Calculated properties

Within PBEsol ΔSCF on r2SCAN+rVV10 geometries, a surface Rh atom (bonded to 9 Rh, and to N of the adsorbate; 0.1 Å above the adsorbate-free surface's top heavy atom; one of 3 alike) beside intact adsorbed benzotriazole on bare Rh(111) surface (adsorbate coverage of 1.01 per nm²) (remark: its lab check passed, but had no case like this) is found to have a core-level Rh 3d5/2 binding energy (from the Fermi level, calibrated to one measured line) of 306.94 eV and a core-level Rh 3d5/2 binding-energy shift (relative to the substrate's own line) of -0.28 eV.